Calculated properties

Ba₂SiSe₃F₂ [Pnma]
functional: HSE06 hybrid DFT
calculated direct band gap: 3.70 eV

HfRh₂Be [Fm-3m]
functional: r2SCAN meta-GGA
room-temperature resistivity: 13.8 μΩ·cm

Hg2AuSbF6 [R-3]
functional: r²SCAN+rVV10
E_f: -1.80 eV/atom

Pb₂SbCl [P6₃/mmc]
functional: r²SCAN+rVV10
ρ_calc: 7.55 g cm⁻³
formation energy with respect to competing phases: 26 meV/atom
cohesive energy (E_coh): 3.13 eV/atom
DOS at EF: 0.02 per eV per atom

LiMgGa [P-3m1]
functional: r2SCAN meta-GGA
volume: 17.6 A^3/atom

CaNi₂Ge₂ [I4/mmm]
functional: r2SCAN meta-GGA
ρph(300 K) along the best-conducting direction (r2SCAN): 16.69 μΩ·cm
r2SCAN electrical resistivity anisotropy ratio (max/min): 1.15
phonon contribution to the resistivity at 77 K (Ziman formula, r2SCAN meta-GGA): 3.26 μΩ·cm
relative temperature coefficient of the electron-phonon resistivity, d(ln ρ)/dT, at 300 K: 0.36 % per K
r2SCAN Drude scattering time τ at 300 K: 9.4 fs
r2SCAN plasma frequency: 5.34 eV

Cs2OsO4F2 [Cmc21]
functional: r2SCAN meta-GGA
remark: without LO-TO splitting
top zone-centre optical mode: 932 cm^-1

RbInTe2 [I4/mcm]
functional: r²SCAN+rVV10
min ω_opt(Γ): 49 cm^-1
top of the phonon spectrum at Γ with the LO–TO correction applied: 188 cm^-1

nickelphosphide (trinickel phosphide)
functional: r²SCAN, from the Fermi surface
⟨ωp⟩: 2.67 eV

CaPtH₃ [Pm-3m]
functional: a learned potential, which relaxed it where DFT didn't
equilibrium volume predicted by a machine-learned interatomic potential: 10.06 A^3/atom
E_form (relaxed and evaluated with an ML potential): -0.501 eV/atom
MLIP E_hull (MLIP-relaxed structure): 53 meV/atom

HfZrO₂Se₂ [R3]
functional: r2SCAN meta-GGA
magnetic moment: 0.00 μ_B/atom

AlHfF7 [P21], temperature: 300
functional: r2SCAN meta-GGA
κL along the highest-κ direction at 300 K (r2SCAN, BTE): 5.44 W/mK
isotopically pure average lattice thermal conductivity at 300 K (r2SCAN, BTE): 4.83 W/mK
4-phonon to total scattering rate ratio for heat-carrying modes (phonon BTE, r2SCAN, 300 K): 8 %
phonon mean free path at 50% cumulative lattice thermal conductivity at 300 K (BTE, r2SCAN): 19.7 nm

rubidium hexafluorohafnate [P-3m1]
functional: r2SCAN meta-GGA
electronic part of the relative permittivity (εel): 2.13
minimum optical vibrational frequency: 47 cm^-1
top of the phonon spectrum at Γ with the LO–TO correction applied: 589 cm^-1
largest principal refractive index: 1.47
largest principal Born effective charge of Hf: 4.37 e

BeAs [P4/nmm]
functional: r²SCAN+rVV10, for the best-conducting or the mean polarisation
lowest plasmon energy for the electric field along the most conductive direction or averaged over directions: 3.38 eV

Mg₂RhAl [F-43m]
functional: r2SCAN meta-GGA
calculated Eg: 0.00 eV

Ta₂O₃BrCl₃ [Cm]
functional: HSE06 hybrid DFT
calculated direct band gap: 3.56 eV